Calculated properties

| Formula | Symmetry | Case | Method | DMFT resistivity in the paramagnetic state at 600 K [uOhm cm] | DMFT thermopower in the paramagnetic state at 600 K [μV/K] |
|---|---|---|---|---|---|
| monoclinic RbMn2Se4 | P2/m, no. 10 | double counting: fixed, bands: r2scan, kelvin: 600 | r2SCAN+DMFT at 600 K with no U on the anions and a fixed double counting, paramagnetic, with an assumed rate for phonons | 492 | -49.8 |
| tetragonal MnCoGa | P4/mmm, no. 123 | double counting: fixed, bands: r2scan, kelvin: 600 | r2SCAN+DMFT at 600 K with a fixed double counting, paramagnetic, with an assumed rate for phonons | 196 | 1 |